{"formula": "TaLaCa2O6", "sg": "R-3, no. 148", "xc": "DFT-HSE06", "bulk modulus [GPa]": 135}
{"formula": "Ni3Ir4V", "sg": "I4/mmm, no. 139", "xc": "DFT-PBEsol", "bulk modulus [GPa]": 306}